crystal & system & functional & remark & ionization potential [eV] \\
\hline
WSeTe & sheet & DFT-PBEsol & doubtful & 4.68 \\